| formula | symmetry | system | theory | remark | energy of formation [eV/atom] | observed |
|---|---|---|---|---|---|---|
| orthorhombic GeSiO₄ | C222₁ | - | PBE | doubtful: it includes the strain energy of another functional's geometry | -2.1 | - |
| orthorhombic Fe₂KS₃ | Cmcm | - | PBEsol | doubtful | -0.8 | - |
| tetragonal rutile tin dioxide | - | - | LDA | - | -1.9 | formation enthalpy = -581 kJ/mol (cassiterite, 298 K) |
| monoclinic SiSn | Cm | - | PW91 | - | 0.2 | - |
| Si3GeC2 | Pm | - | PBE | - | 0.3 | - |
| WVC2 | Pmm2 | - | AM05 | doubtful: it includes the strain energy of another functional's geometry | -0.1 | - |
| cubic CdZn₃O₄ | P-43m | - | vdW-DF | - | -1.5 | - |
| monoclinic HfGeSi₄N₈ | Pm | - | MACE-MPA-0 (machine-learned potential) | - | -0.9 | - |
| orthorhombic Mg₆SiSnGe | Imm2 | - | PBEsol | doubtful: it includes the strain energy of another functional's geometry | -0.2 | - |
| hexagonal CdIrTh | P-62m | - | PET-OMat-S (machine-learned potential) | - | -0.6 | - |
| CaSiTe3 | R3m | sheet, 1 layer | PET-OMat-S (machine-learned potential) | doubtful: it includes the strain energy of another functional's geometry | -0.4 | - |
| orthorhombic NiCoAs₂ | Pmma | - | PET-OMat-S (machine-learned potential) | - | -0.3 | - |